Simulation summary

## Ta6WN7 [P-6]
DFT-r2SCAN results
formation energy: -1.18 eV per atom

## Mg2LaCa4LiS8 [C2/m, no. 12]
DFT-r2SCAN results
magnetic moment: 0.00 μB per atom

## Be4CuPt3 [Im-3m, no. 229]
MS2 results
magnetic moment: 0.00 μB per atom

## Hf2N2Te [P21/m, no. 11]
DFT-r2SCAN results
magnetic moment: 0.00 μB per atom

## Sn2Se3 [C2/m, no. 12]
r2SCAN+rVV10 results
formation energy: -0.41 eV per atom

## Sn3Y2N6 [C2/m, no. 12]
DFT-r2SCAN results
magnetic moment: 0.00 μB per atom

## Nb8O7N9 [P1, no. 1]
DFT-r2SCAN results
remark: the magnetic order is undecided
largest atomic magnetic moment: 0.57 μB
J_s: 0.05 T

## MnCa3N3 [P63/m, no. 176]
r2SCAN, harmonic results
lowest Γ-point optical phonon frequency (r2SCAN, negative if imaginary): 137 cm^-1
highest Γ-point phonon frequency without LO-TO splitting (r2SCAN): 721 cm^-1
DFT (r2SCAN) frequency of the lowest-lying period-doubling lattice mode (imaginary taken as negative): 69 cm^-1
r²SCAN minimum phonon frequency (negative if imaginary, otherwise set to 0): 0 cm^-1
highest frequency in the r²SCAN phonon dispersion: 770 cm^-1
average phonon frequency ⟨ω⟩ calculated with r2SCAN: 315 cm^-1

## Al14AuPt3Ti2 [P4mm, no. 99]
DFT-r2SCAN results
density ρ: 6.25 g/cm3
energy relative to competing phases: 23 meV/atom
atomization energy per atom: 4.67 eV per atom
Fermi-level density of states: 0.31 per eV per atom

## BiLaSe4 [P4/nmm, no. 129]
r2SCAN+D4 results
formation energy: -1.11 eV per atom

## CaCu2ZrO4 [P2/c]
DFT-r2SCAN results
calculated energy gap: 2.54 eV

## V2LiCS2 [P-3m1, no. 164]
DFT-r2SCAN results
magnetic moment: 0.00 μB per atom

## Ta7Hf9N24 [R3, no. 146]
DFT-r2SCAN results
B_0: 258 GPa

## ZnEuLa2O5 [I4/mcm, no. 140]
DFT-r2SCAN results
remark: the magnetic order is undecided
largest atomic magnetic moment: 6.83 μB
J_s: 0.62 T
energy by which FM order is favored over the best competing order: -3 meV per magnetic atom

## Pb3Er8Bi5Te24 [Cm], (001) surface
RPBE results
CO adsorption energy using the revised PBE functional of Hammer, Hansen and Nørskov: -0.01 eV
COOH adsorption energy using the revised PBE functional of Hammer, Hansen and Nørskov: 0.08 eV
difference in adsorption energies ΔΔE_ads(CO − COOH) at the RPBE level: -0.09 eV

## InNaS2 [R-3m, no. 166]
DFT-HSE06 results
calculated energy gap: 2.80 eV
measured: band gap = 2.3 eV

## ReMg16Sb7N24(1 0 1) slab [Pm, no. 6]
DFT-r2SCAN results
E_surf: 1.18 J/m2

## SrPtSb-type PtBaAs
DFT-r2SCAN results
density ρ: 8.65 g/cm3
energy relative to competing phases: 21 meV/atom
atomization energy per atom: 4.66 eV per atom
Fermi-level density of states: 0.55 per eV per atom

## Mo2ZnO4 [P2, no. 3]
r2SCAN+U results
largest atomic magnetic moment: 1.72 μB
J_s: 0.00 T
energy by which FM order is favored over the best competing order: -219 meV per magnetic atom

## VSbO4 [C2/c, no. 15]
DFT-HSE06 results
calculated energy gap: 3.03 eV

## ordered CoSe0.5S1.5 [P21, no. 4]
DFT-r2SCAN results
volume: 14.8 Å³ per atom

## Ni2Cu2Te5Se(1 0 0) slab [Pmmn, no. 59], slab: large
DFT-r2SCAN results
energy of oxygen adsorption with the regularized-restored SCAN (r²SCAN) functional: 1.69 eV
adsorption energy of OH calculated with the r²SCAN functional: 0.34 eV
ΔE(O*) − ΔE(OH*) computed with r2SCAN: 1.34 eV

## In8Ga7Al16IrO48 [P1]
DFT-HSE06 results
formation energy: -2.33 eV per atom

## AlCd2LiS4 [Pmn21, no. 31]
r2SCAN+rVV10 results
formation energy: -1.14 eV per atom

## SiS4 [P-4c2, no. 116]
DFT-r2SCAN results
calculated energy gap: 2.70 eV

## BaSrPt [R-3m]
vdW-DF-cx results
magnetic moment: 0.00 μB per atom

## TlSe-type InTlSe2
DFT-r2SCAN results
density ρ: 6.87 g/cm3
energy relative to competing phases: -41 meV/atom
atomization energy per atom: 3.06 eV per atom
measured: density = 7.18 g/cm³ (tetragonal, single crystal, 293 K)

## WTi7C8 [P4332, no. 212]
DFT-r2SCAN results
formation energy: -0.90 eV per atom

## Al23GdSi6O48 [Pm, no. 6]
PBE0 results
volume: 9.6 Å³ per atom

## CdCuAgSiSe4(1 0 2) slab [I-4, no. 82]
DFT-r2SCAN results
E_surf: 0.40 J/m2

## MoV7Mg32O40 [P2/m, no. 10]
r2SCAN+U results
density ρ: 4.04 g/cm3

## CoNi16Si7O32(1 0 0) slab [P-43m, no. 215]
r2SCAN+U results
remark: may be polar
E_surf: 1.83 J/m2